Calculated properties

[HSE06] monoclinic AlInSe₂ (#8): theoretical band gap E_g = 0.2 eV
[r2SCAN+SOC] trigonal TaSi₃C₄ (#156): theoretical band gap E_g = 0.0 eV
[HSE06] rhombohedral CsBiTe₂ (#166): theoretical band gap E_g = 1.5 eV
[HSE06] monoclinic Ba₂YAg₅S₆ (#12), biaxially strained by +1% in the (010) plane, cell otherwise fixed: theoretical band gap E_g = 2.1 eV